Computed values

the second transition state in the aqueous cleavage of the B-O bond of B(OH)2-OSi(OH)3 (a cluster model of borosilicate glass) by HF (2 further explicit waters, etchant at 1 mol/L, associative path; at this point: H transfer) was studied in ωB97M-V/SMD//B3LYP-D4, where its WBI of the B–O bond to the leaving group equals 0.58, its intrinsic atomic orbital (IAO) charge on the B center equals 0.96 e and its IAO-derived partial atomic charge on the O being displaced equals -0.81 e.